Computed values

Q: What does rVV10 give for C4H4O2 (P21) (at 1.5 GPa)?
A: The electron effective mass is 1.68 electron masses.